VSn<sub>2</sub>O<sub>6</sub> (#136), in the unit cell of MoSn<sub>2</sub>O<sub>6</sub> by hybrid DFT (HSE06) → theoretical E<sub>g</sub> 2.99 eV
LaFeGa<sub>5</sub> (#123) by hybrid DFT (HSE06) (remark: not the ground state; doubtful) → theoretical E<sub>g</sub> 0.00 eV
K<sub>2</sub>TaSBr<sub>5</sub> (#107) by evGW@r2SCAN → theoretical E<sub>g</sub> 4.63 eV
PdGa (#62) by DFT (r2SCAN) (remark: doubtful: it relaxed to a cell whose proportions differ from the given one's by over 8%) → theoretical E<sub>g</sub> 0.00 eV
Hg<sub>2</sub>Mg<sub>5</sub>S<sub>4</sub>Se<sub>3</sub> (#160) by hybrid DFT (HSE06) → theoretical E<sub>g</sub> 1.24 eV
V2Fe2PtNi3 (I4mm), on the lattice of Mn2Fe2PtNi3 by DFT (PBEsol) → theoretical E<sub>g</sub> 0.00 eV
Sr<sub>2</sub>ScAuO<sub>6</sub> (#225) by hybrid DFT (HSE06) → theoretical E<sub>g</sub> 3.30 eV
SrLa3Mg4 (I41/amd) by DFT (PBEsol) → theoretical E<sub>g</sub> 0.00 eV